First-principles data

DFT-r2SCAN predicts that SiHS [P21/c] has an atomic volume of 19.0 Å³ per atom.